| Formula | Space group | System | Method | Remark | Result |
|---|---|---|---|---|---|
| Tl$_3$SbAs$_2$Te$_6$ | C2/m | - | rSCAN | doubtful: it includes the strain energy of another functional's geometry | heat of formation -0.16 eV/atom |
| Ta$_3$V$_2$C$_5$ (tantalum vanadium carbide) | C2/m | - | r²SCAN | - | unit-cell edge length a 10.24 Å; lattice constant b 3.082 Å; c 7.564 Å; D$_{calc}$ 11.26 g/cm3; mean nearest-neighbour (NN) spacing 2.112 Å; ∠(a, c) of the conventional cell 119.5 deg |
| intermetallic Sc$_4$PtAu$_3$ | Pmmm | neutral vacant Au site (8-fold site), cell size N$_{atoms}$ = 32 | r²SCAN | - | average nearest-neighbor outward relaxation at the defect site -0.046 Å; largest displacement magnitude among host-lattice atoms 0.222 Å |
| MgCdSeTe | Cc | - | DD-RSH-CAM | - | calculated largest gap near E$_F$ 2.704 eV; calculated occupied-unoccupied gap 2.704 eV |
| intermetallic ScNiGa$_2$ | Cmcm | (010) surface, slab thickness = 14.2 Å | r²SCAN | - | average DOS within approximately ±0.2 eV of the Fermi level 0.537 states/eV per atom |
| C15 NbCo$_2$ | Fd$\bar{3}$m | - | PBEsol | - | average DOS within approximately ±0.4 eV of the Fermi level 1.524 states/eV per atom |
| MgBrAt | C2/m | - | r2SCAN+D3(BJ) | - | m$_e$* 0.22 m_e |
| CuBiS$_2$ (copper bismuth sulfide) | Fdd2 | (010) surface, slab thickness = 9.7 Å | optB88-vdW | doubtful: the cells may differ in a second way, such as a distortion that only some of them made, so their differences needn't come from the stated change | electron affinity 3.93 eV |